Computed values

F⁻-induced Si–N bond scission in the SiCN model cluster SiF3-NHSi(CH3)3 in water, with 3 extra explicit water molecules and 1 M etchant, via an associative route by r²SCAN-D4/SMD//B3LYP-D4 (remark: this method missed its lab check) => relative Gibbs energy of intermediate 3 (adduct, 25 °C, separated reactants = 0) -49.7 kJ mol⁻¹, free energy of the Si–N bond-breaking transition state TS4 relative to the isolated reactants at 25 °C -22.6 kJ mol⁻¹, free energy of the product complex with respect to the isolated reactants at 25 °C -47.8 kJ mol⁻¹
Y_Zn at the 180° (21-30) domain wall in wurtzite ZnO, array of kinks spaced 2.5 cells apart on an IDB*, wall moves as the kinks move, defect of charge +1, wall area 89 Å²/defect by PBEsol on r²SCAN+rVV10 geometries (remark: not checked against measurements) => pristine-wall migration barrier for the same area of wall 0.482 eV
the gas-phase dissociative ionization e⁻ + HfCp(NMe2) → HfCp⁺ + NMe2 + 2 e⁻ by CCSD(T)//ωB97X-D3(BJ) (remark: not checked against measurements; a ground state's spin is unsure) => thermochemical threshold at 0 K 9.99 eV
amorphous GaZnO_x (Ga/Zn = 1/2), O atom (bonded to 1 Ga and 3 Zn; 3.24 Å from the defect) at interstitial H (charge -1; as a hydroxyl; nearest metals Ga at 2.3 Å, Zn at 2.4 Å, Ga at 2.6 Å, Ga at 2.7 Å and Zn at 2.8 Å) by HSE06 on r²SCAN geometries (remark: such values missed their lab check; a learned potential made the glass; it may ionize in a larger cell; metals trap two of the electrons, and in HSE06 such forms are almost never as stable as charge +1) => ¹⁷O C_Q 2.85 MHz
SiH3(NMe2) adsorbed on Si(111), with one OH on each top Si atom, coverage 0.87 per nm², intact by rev-vdW-DF2//r²SCAN+rVV10 (remark: not checked against measurements; an idealized termination) => adsorption energy, defined as E(adsorbate/surface) − E(surface) − E(free adsorbate) -0.57 eV
bare Pt(111), C atom (in C6H18N3Si; bonded to 3 H and N; C-N 1.45 Å) of reacted SiH(NMe2)3 (split into C6H18N3Si (on Pt) and H (on Pt)), coverage 0.94 per nm² by PBEsol ΔSCF on r²SCAN+rVV10 geometries (remark: not checked against measurements; other products may be lower; the hole is probably overscreened in this small cell) => work-function-corrected C 1s BE shift (adsorbate-free surface Φ added) relative to C coordinated to 3 H and one N in tris(dimethylamino)silane (TDMAS) vapor 0.03 eV
gas-phase dissociative ionization e⁻ + SnH(NMe2)2 → SnH(NMe2) + NMe2⁺ (rearranged) + 2 e⁻ by CCSD(T)//ωB97X-D3(BJ) (remark: not checked against measurements) => thermochemical threshold at 0 K 6.74 eV
4H-SiC (P63mc), Mg on Si's site next to O on C's site, in its lowest form at each charge by r2SCAN meta-GGA (remark: not checked against measurements) => lowest of the three principal elastic dipole components, charge -1, Fermi level pinned to the VBM (positive = lattice dilation) 5.3 eV, elastic dipole P_mid (intermediate eigenvalue, positive for outward expansion of the crystal), charge -1, EF = VBM 7.9 eV, largest eigenvalue of the defect force-dipole tensor at charge -1, with the Fermi level at the valence band edge (positive when the defect expands the lattice) 17.3 eV
adsorbed BH3 on Me-amd-precovered (3.1 nm⁻²) Ru(0001), 1.59 nm² cell, Me-amd: N,N'-dimethylacetamidinate by r²SCAN+rVV10//rev-vdW-DF2 (remark: the same calculation in rev-vdW-DF2 missed its lab check on clean surfaces) => energy of adsorption (negative = exothermic) -2.90 eV
α-cristobalite SiO2(101) surface with 4.9 single silanol groups per nm², band of the Zr-O stretch of OH bonded to Zr (the higher in wavenumber of 2 such; one mode per cell) at the reacting site before the step Zr-O-H* + Hf(NMe2)4 → Zr-O-Hf(NMe2)3* + HNMe2 (earlier: ZrCl4 binds at O-H and loses Cl as HCl, then H2O replaces the grafted group's Cl with OH, releasing HCl (three times)), 1.6 nm² surface cell by r²SCAN+rVV10 => average interatomic distance in the bonds that stretch 1.920 Å, Cartesian IFC between the bonded atoms in the bond direction 23.3 eV/Å²
gaseous AlH(NCO), name: hydrido(isocyanato)aluminium by binary-encounter-Bethe (BEB) theory on G0W0 levels//ωB97X-D3(BJ) (remark: not checked against measurements) => electron energy at the peak of the ionisation cross section 73 eV
hydroxylated monoclinic HfO2(-111), with 2.3 terminal OH and 2.3 bridging OH per nm², reaction O-H* + BH3 → O-BH2* + H2 (first ligand exchange), 1.31 nm² cell by rev-vdW-DF2//r²SCAN+rVV10 (remark: not checked against measurements; other bonds change too) => final-state energy with the by-product desorbed, referenced to the isolated reactants -2.19 eV, E(adsorbed products before desorption) − E(separated reactants) -2.34 eV, desorption energy E_des of the gaseous product 0.15 eV
vacancy-compensated Sr-doped Pca2₁ Hf0.5Zr0.5O2, Sr on 3.12% of cation sites and vacancies on 1.56% of O sites, Zr16Hf15SrO63 SQS (one configuration), (111) film strained biaxially by -1%, collective polarization reversal, anions crossing the cation planes, Pbcm-mediated by r²SCAN+rVV10 => VTS per cation 32.82 Å^3, calculated electronic band gap (at the transition state) 4.0 eV
Al vacancy close to the Si3N4/Al0.25Ga0.75N interface for the two polar orientations of Al0.25Ga0.75N, 1.4 Å inside Al0.25Ga0.75N from its N-polar (000-1) interface with Si3N4 (interface 2), bonded to 4 N by HSE06 hybrid DFT (remark: one site in one model; includes a wider rearrangement of the stack; this method missed its lab check; includes rebonding) => mass-weighted distortion ΔQ (+1/-1) 7.3 amu^½ Å
amorphous InGaO_x (In/Ga = 2/1), O atom (bonded to 2 In and 2 Ga at 1.98 to 2.27 Å), quenched, defect-free, sample ID 6 by r2SCAN meta-GGA (remark: such values missed their lab check; a learned potential made the glass) => ¹⁷O C_Q 1.96 MHz, electric-field-gradient (EFG) asymmetry η 0.33
a shorted capacitor of polar (Pca21) HfO2 (001) between Mo(110) electrodes, 8 cation planes thick, bcc Mo strained to fit the film, abrupt single-domain model, polarization counted from cubic fluorite, with 1/2 N added for each outermost cation at its top interface, polarized toward the top interface, at the interface that the polarization points away from by r²SCAN+rVV10 (remark: not checked against measurements) => vertical distance between the outermost film cations and the electrode's surface plane 2.78 Å, out-of-plane buckling of the electrode's atomic layer adjacent to the film 0.27 Å, electrode Bader charge (half nearest the interface) 3.03 e/nm², average Bader charge of the film's outermost O atoms -1.24 e, Δz_max of the film's O beyond its outermost cations 1.47 Å